Calculated properties

compound	space group	functional	largest local moment [μB]	saturation magnetic polarisation Js [T]	magnetic energy difference ΔE = E_other − EFM (lowest-energy other order) [meV per magnetic atom]
FeBaF5	P21, No. 4	r2SCAN	3.97	0.00	-40